MoOCl3* → MoOCl2* + Cl* on the Si-terminated Mo5Si3(110) surface by rev-vdW-DF2 (remark: this method missed its lab check; a bond is so stretched that an adsorbate may be little more than its pieces; the barrier may be too low, as DFT didn't follow the whole path) → forward barrier E_a,fwd, referenced to the adsorbed reactant 0.18 eV
the reaction CH2C(CH)CH2* → CH2C(C)CH2* + H* on Al/Cu-terminated η2-CuAl(001) (axes b < c < a) by RPBE//rev-vdW-DF2 → forward barrier E_a,fwd, referenced to the adsorbed reactant 1.62 eV